Simulation summary

rhombohedral Mg4Zn3 in R-3, point defect Ag_Mg (next to 8 Mg and 6 Zn), 1 of 16 replaced; r2SCAN+rVV10+SOC; substitution energy E_sub: -0.56 eV
rhombohedral ordered Cs0.5K0.5O4Br in R-3m; WC (remark: doubtful: it includes the strain energy of another functional's geometry); formation energy per atom: -0.34 eV/atom
rhombohedral VTe2H in R3m, point defect Va_H^0, 28-atom supercell, elemental reference states; HSE06+D3(BJ) (remark: doubtful: it includes the strain energy of another functional's geometry); defect formation enthalpy ΔH_f: -0.03 eV
orthorhombic WReSSe3 in Pmn2_1, atomically thin sheet, N = 2 layers; HSE06+D3(BJ); theoretical E_g: 0.00 eV
IrIn2O6 in Pnnm, (001) surface, 17.4 Å film; r²SCAN; electron work function: 4.97 eV
V2CdBr6, neutral Br vacancy (next to 3 V) in a sheet, 27-atom cell, from the pure elements; r2SCAN+rVV10 (remark: not the ground state); defect formation enthalpy ΔH_f: 4.08 eV
Hf2GaC in R3m, Ge substituting for Ga, 1 in 7; HSE06 (remark: doubtful); substitution energy E_sub: -0.21 eV
3R-niobium diselenide in R3m, point defect Ta_Nb, 25% Ta-doped; PBEsol+DMFT; largest long-lived d-shell local moment in the paramagnetic state: 0.250 Bohr magnetons; largest instantaneous d-shell moment m_inst: 1.706 Bohr magnetons